monoclinic HfO2 (P21/c), interstitial Ta, net spin 0 μB at charge +1 and 1 μB at charge 0 / hybrid DFT (HSE06) / ΔQ (+1/0) 5.90 amu^½ Å / maximum displacement of any atom between the q = +1 and q = 0 geometries 0.46 angstrom
P-4m2 phase of Si3Ge with gallium substituted for 3.12% of its germanium atoms (3.8×10²⁰ dopants per cm³), ordered alloy, periodic array of neutral dopants, at the undoped r2SCAN lattice, no spin-orbit coupling / DFT (r2SCAN) (remark: not checked against measurements) / hole Fermi energy E_v − E_F of the undoped host at equal hole density in the rigid-band approximation 0.187 eV / N(E_F) of the undoped host with rigid bands at the same hole concentration 3.4e+21 per eV per cm³